Simulation summary

Q: What does BEEF-vdW give for the Ge_In defect in SrMg5In2 [Immm] (1 out of 6)?
A: The density of states within about 0.4 eV of the Fermi level is 0.389 states/eV per atom.